DFT results

[ωB97M-V/SMD//B3LYP-D4] fourth transition state in the aqueous cleavage of the Si-O bond of SiF3-OSi(OH)3 (a cluster model of SiO2) by HF, 3 further explicit waters, etchant at 1 mol/L, associative path; at this point: Si-O breaks: bond order (Wiberg) of the Si–O linkage to the departing fragment = 0.03, IAO atomic charge at the Si centre = 2.07 e, IAO atomic charge on the departing O atom = -0.90 e
[DD-RSH-CAM] rhombohedral molybdenum disulphide, interstitial Al atom (remark: a lower state may be missing; a less sure level; this method missed its lab check): (2+/+) level relative to the valence band maximum = 0.46 eV, (2+/+) level's depth below the conduction band minimum = 0.92 eV
[transition-state theory on rev-vdW-DF2//r²SCAN+rVV10 (no better than guessing on published processes)] Si(110), with one H on each top Si atom versus amorphous SiO2 with 4.1 OH per nm², initial uptake of SiHCl3 with no inhibitor, precursor at 10 Pa (remark: this method missed its lab check on sticking probabilities; first steps on ideal surfaces, not a film's selectivity; one patch of a glass that a learned potential made; the limits are for a further step that takes 1 s or no time; the slab has a lower form; this approach missed its lab check on selectivity): lower limit of log10 of the uptake rate on H-terminated Si(110) over that on SiO2 (400 °C) = -12.3, lower limit of log10 of the uptake rate on H-terminated Si(110) over that on SiO2 (500 °C) = -10.5, lower limit of log10 of the uptake rate on H-terminated Si(110) over that on SiO2 (600 °C) = -9.1, upper limit of log10 of the uptake rate on H-terminated Si(110) over that on SiO2 (400 °C) = -8.0, upper limit of log10 of the uptake rate on H-terminated Si(110) over that on SiO2 (500 °C) = -6.7, upper limit of log10 of the uptake rate on H-terminated Si(110) over that on SiO2 (600 °C) = -5.7
[r²SCAN+rVV10 with HSE06 band edges] cubic gallium antimonide, S substitutional on Sb, growth conditions chosen to minimise the dopant's formation energy, chemical potentials of -1.13 eV (S) and 0 eV (Sb) referenced to the elements (remark: an unsure finite-size correction; not checked against measurements): E_form at the VBM (q = +1) = 0.75 eV, E_form at the VBM (q = -1) = 2.66 eV, defect formation energy at mid-gap = 1.19 eV
[transition-state theory on r²SCAN+rVV10] clean copper (111) surface, reaction HfCp(NMe2)3 → C11H22HfN3* + H* (by C-H scission; HfCp(NMe2)3 = (cyclopentadienyl)tris(dimethylamido)hafnium) at a full inhibitor layer of 1,2,4-triazole (bound by triazole → C2H2N3* + ½ H2; 5.4 per nm²), less one molecule per cell,, 1.48 nm² surface unit cell, gas-phase pressure of 10 Pa (remark: not checked against measurements; the inhibitors move aside, over an unknown barrier; with estimated vibrations): activation energy for reaction out of the adsorbed state from the Arrhenius equation at 250 °C = 0.49 eV, log₁₀ of the Arrhenius prefactor for the surface reaction starting from the adsorbed state, in s⁻¹, at 250 °C = 13.1, base-10 logarithm of the unimolecular rate constant from the adsorbed state in s⁻¹ at 250 °C = 8.4, log10 of the rate constant of the reverse reaction in s⁻¹ at 250 °C = 5.9, log10 γ (γ = reaction probability per collision) at 250 °C = 0.0
[r²SCAN+rVV10] anatase TiO2 with 1 Hf for Ti in 8 formula units, (101) film at +2% biaxial strain, space group P1 (remark: not checked against measurements): average Ti bond length = 1.957 Å, minimum Ti bond distance d_min = 1.881 Å, effective coordination number (ECN) of titanium = 5.9, maximum displacement d_max of Ti from its ideal site = 0.10 Å, average Hf bond length = 2.059 Å, minimum Hf bond distance d_min = 2.022 Å
[harmonic transition-state theory on optB88-vdW//rev-vdW-DF2] reaction of adsorbed NH2 with adsorbed O to form adsorbed NH and adsorbed OH on the Si-terminated (10-12) facet of NbSi2 (remark: the same calculation in rev-vdW-DF2 missed its lab check on barriers; the surface itself rearranges; the barrier may be too low, as DFT didn't follow the whole path): log₁₀(k_1/s⁻¹), forward step, per site with θ = 1 for each adsorbed reactant, T = 200 °C = 0.3, log₁₀(k_1/s⁻¹), forward step, per site with θ = 1 for each adsorbed reactant, T = 300 °C = 2.4, log₁₀(k_1/s⁻¹), forward step, per site with θ = 1 for each adsorbed reactant, T = 400 °C = 4.0, log10 of the reverse rate constant in s⁻¹ at 300 °C, per site at unit coverages = 6.3
[DFT-r2SCAN] diamond-cubic germanium, interstitial Cr atom: d_min(Cr–Ge), q = +1 = 2.54 Å
[DFT-HSE06] SiO2/GaN(1-100) interface with a nearby nitrogen vacancy, 3.4 Å into the GaN from interface 2, at a site bonded to 4 Ga, Fermi level at the VBM of GaN, against N2 molecules (remark: one site in one model; not checked against measurements): formation energy for a defect charge of +3 = 0.01 eV, formation energy for a defect charge of +2 = 0.64 eV, formation energy for a defect charge of +1 = 1.13 eV, formation energy for a defect charge of 0 = 4.07 eV, formation energy for a defect charge of -1 = 7.15 eV
[r²SCAN+rVV10] alpha-AlF3 (01-12) slab with one surplus AlF3 formula unit on the surface, added Al atom (originally bonded to 5 F) carrying 2 Br (the surface has 2 F fewer), 1.92 nm² slab cell (remark: a state may be metastable): net Bader charge on the Al atom = 2.53 e, total Bader charge of the ligands = -1.52 e, distance the Al atom is displaced outwards = 0.18 Å, minimum Al-surface bond length = 1.80 Å, number of surface atoms still bonded to the Al atom = 3
[r²SCAN+rVV10] t-Hf0.5Zr0.5O2 (110) slab in vacuum (P42/nmc, 6 cation layers), top and bottom each with 2 NH instead of O per 26 Å² cell, alternating atomic layers of Hf and Zr, (hkl) in the 3.6 × 3.6 × 5.2 Å setting (remark: not checked against measurements; it may have no barrier to the lower form; only metastable): layer-resolved ECoN averaged over both slab faces, cation layer 1 from the surface = 4.9, layer-resolved ECoN averaged over both slab faces, cation layer 2 from the surface = 6.6, layer-resolved ECoN averaged over both slab faces, cation layer 3 from the surface = 6.6
[PBE0-D3(BJ)//ωB97X-D3(BJ)] gas-phase electron-impact dissociative ionization e + SbO2F → SbOF⁺ + O + 2e (remark: not checked against measurements): thermodynamic threshold energy at 0 K = 12.21 eV
[r²SCAN+rVV10] tetragonal (P42/nmc) phase of HfO2 doped with Sm on 12.5% of cation sites, with 3.12% of the O sites vacant for charge compensation, zero external stress, random alloy modelled by one Hf28Sm4O62 SQS (remark: the tetragonal cell is distorted, and is tetragonal only on average; nearer to cubic than to tetragonal): effective CN of Sm = 7.5, average bond length of Sm = 2.368 Å, effective CN of Hf = 6.7, average bond length of Hf = 2.139 Å, effective CN of O = 3.4, average bond length of O = 2.158 Å
[RPA+rSE@PBEsol//r²SCAN+rVV10] H2O on alpha-cristobalite SiO2(101) bearing 4.9 surface Si-H bonds per nm², 0.61 intact molecules per nm² (remark: not checked against measurements): binding energy to the surface (negative if bound) = -0.26 eV
[ωB97M-V//ωB97X-D3(BJ)] the gas-phase dissociation Rh(Me-amd)(C2H4)2⁻ → Rh(C2H4)2 + Me-amd⁻, Me-amd: N,N'-dimethylacetamidinato (remark: not checked against measurements): dissociation energy (T = 0 K) = 1.64 eV
[DFT-HSE06] V_O in amorphous In-Ga-Zn-O (In:Ga:Zn = 5:1:3 at. ratio), 168-atom cell, configuration 2 (remark: a learned potential made the glass; not checked against measurements; the highest saddle's energy is only estimated; corrected for the glass's own relaxation): activation energy for long-range migration out of the deepest trap site, charge +2 = 1.28 eV